DFT results

1. SnPtY (Pnma): r2SCAN meta-GGA magnetic moment per atom 0.0 μ_B/atom
2. La2MgPtO6 (P21/c): r²SCAN+rVV10 magnetic moment per atom 0.0 μ_B/atom
3. CuDy2RbSe4 (Cmcm): DFT (PBE) (remark: 4f moments left out) magnetic moment per atom 0.0 μ_B/atom
4. TcCrK2O6 (Fm-3m): r2SCAN meta-GGA magnetic moment per atom 0.0 μ_B/atom